SnMgBaSb₂ in Cmc2₁ (for T = 300 K) was studied in r2SCAN+rVV10, where its frequency below which phonons contribute 50% of κ_L equals 32 cm^-1 and its frequency below which phonons contribute 90% of κ_L equals 76 cm^-1. BiGd₆O₁₂ in R3̄ (for T = 600 K) was studied in r²SCAN, where its frequency below which phonons contribute 50% of κ_L equals 54 cm^-1 and its frequency below which phonons contribute 90% of κ_L equals 136 cm^-1. Within r²SCAN, La2O(CN2)2 in C2/c (at 300 K) is found to have a frequency below which phonons contribute 50% of κ_L of 53 cm^-1 and a frequency below which phonons contribute 90% of κ_L of 127 cm^-1. Co₂LiO₄ in P2/m (for T = 300 K) was studied in r2SCAN+U, where its frequency below which phonons contribute 50% of κ_L equals 131 cm^-1 and its frequency below which phonons contribute 90% of κ_L equals 331 cm^-1. Within r²SCAN, NaSr3BiO6 in R-3c (at 300 K) is found to have a frequency below which phonons contribute 50% of κ_L of 51 cm^-1 and a frequency below which phonons contribute 90% of κ_L of 133 cm^-1. Bi₄Au₃Pr₃ in I4̄3d (for T = 600 K) was studied in r2SCAN+rVV10, where its frequency below which phonons contribute 50% of κ_L equals 22 cm^-1 and its frequency below which phonons contribute 90% of κ_L equals 53 cm^-1. Within r²SCAN, AlNi₂Zr₂Sb in I4̄2d (for T = 300 K) is found to have a frequency below which phonons contribute 50% of κ_L of 75 cm^-1 and a frequency below which phonons contribute 90% of κ_L of 156 cm^-1. Within r2SCAN+rVV10, CdDyCsSe₃ in Cmcm (for T = 600 K) is found to have a frequency below which phonons contribute 50% of κ_L of 35 cm^-1 and a frequency below which phonons contribute 90% of κ_L of 104 cm^-1. Within r²SCAN, aluminium tantalate in P2₁/c (for T = 300 K) is found to have a frequency below which phonons contribute 50% of κ_L of 86 cm^-1 and a frequency below which phonons contribute 90% of κ_L of 238 cm^-1. Within r2SCAN+rVV10, AgAlSiTe4 in I-4 (at 300 K) is found to have a frequency below which phonons contribute 50% of κ_L of 27 cm^-1 and a frequency below which phonons contribute 90% of κ_L of 62 cm^-1. Within r²SCAN, Be₃SrO₄ in P6̄2c (for T = 300 K) is found to have a frequency below which phonons contribute 50% of κ_L of 191 cm^-1 and a frequency below which phonons contribute 90% of κ_L of 558 cm^-1. Within r2SCAN+U, PtNiCa₂O₆ in P2₁/c (for T = 300 K) is found to have a frequency below which phonons contribute 50% of κ_L of 65 cm^-1 and a frequency below which phonons contribute 90% of κ_L of 187 cm^-1.